Computed values

The (100) facet of BaH2TeO2F4 (space group Pmn2_1, #31) (8.2 Å film) was studied in r²SCAN+D3(BJ)-ATM, where its E_surf equals 0.30 J m⁻².
Within GW (G₀W₀@r²SCAN), Mn at the Sc position in scandium orthoaluminate perovskite (space group Pnma, #62) (1 in 8) (remark: doubtful) is found to have a calculated widest gap in the density of states around E_F of 3.038 eV.
A sheet of Y2O2BrI (space group P4mm, #99) (2 layers) was studied in r²SCAN+D3(BJ)-ATM, where its calculated smallest direct gap equals 4.319 eV.
The (10-10) facet of Cu2Si (space group P-62m, #189) (15.9 Å film) was studied in HISS, where its calculated bandgap equals 0.00 eV.
ReCr5 (space group P-1, #2) was studied in SCAN+rVV10, where its D(E) averaged from about 0.4 eV below to about 0.4 eV above E_F equals 0.839 states/eV per atom.
Within LDA, Sn3SiAs4S4 (space group P1, #1) (remark: doubtful) is found to have an electron effective mass m* of 0.24 m₀.
Within OFR2, the neutral P vacancy (site 3 of 4) in ordered Hf0.25Zr0.75P (space group P3m1, #156) (32-atom cell) is found to have a D(E) averaged from about 0.4 eV below to about 0.4 eV above E_F of 0.421 states/eV per atom.
Mn at the vanadium position in Ti4VGe3 (space group C2/c, #15) (1 in 4) was studied in r²SCAN, where its D(E) averaged from about 0.4 eV below to about 0.4 eV above E_F equals 0.757 states/eV per atom.